Crystal	Space group	Method	Hill shear modulus [GPa]	Hill-averaged Young's modulus [GPa]	Elastic tensor component C$_{11}$ [GPa]	Elastic tensor component C$_{12}$ [GPa]	Elastic tensor component C$_{13}$ [GPa]
rhombohedral MgCdSe$_2$	#160	PBEsol	15.11	41.17	75.74	40.34	34.81